Computed values

Task: estimate the r2SCAN+rVV10 result for GeBi$_{4}$Te$_{7}$ [P-3m1] ((0001) biaxial strain, ε = -1%).
Answer: strain energy 1.549 meV per atom and avg. in-plane stress (+ = tension) -0.741 GPa

Task: estimate the r2SCAN result for CsTiO$_{6}$I [P312] ((0001) biaxial strain, ε = -1%).
Answer: strain energy 2.368 meV per atom and avg. in-plane stress (+ = tension) -2.186 GPa

Q: What does r2SCAN give for ordered Mg$_{0.2}$Hg$_{0.8}$Se$_{0.8}$Te$_{0.2}$ [I-4m2] ((001) biaxial strain, ε = +3.6%)?
A: The strain energy is 8.534 meV per atom and the avg. in-plane stress (+ = tension) is 1.222 GPa.

Q: What does MACE-MPA-0 (machine-learned potential) give for Nb$_{5}$Ag [Cmmm] (-3% uniaxial deformation along [100])?
A: The strain energy is 5.001 meV per atom and the tension-positive uniaxial stress is -2.891 GPa.

Task: estimate the LDA result for Ca$_{2}$LaNbO$_{6}$ [R3] ((0001) biaxial strain, ε = -2%).
Answer: strain energy 9.266 meV per atom and avg. in-plane stress (+ = tension) -5.366 GPa

Task: estimate the vdW-DF2 result for Sr$_{2}$AsCl [R-3m] ((0001) biaxial strain, ε = +3%).
Answer: strain energy 10.29 meV per atom and avg. in-plane stress (+ = tension) 1.688 GPa

Q: What does PBEsol give for Sr$_{2}$CAs$_{2}$ClBr [Cm] (-1% uniaxial deformation along [010])?
A: The strain energy is 0.173 meV per atom and the tension-positive uniaxial stress is -0.194 GPa.

Q: What does r2SCAN+D3(BJ) give for K$_{2}$HfTeO$_{6}$ [Fm-3m] (under uniaxial strain of +2.4% in the [001] direction, other dimensions fixed)?
A: The strain energy is 8.339 meV per atom and the tension-positive uniaxial stress is 8.354 GPa.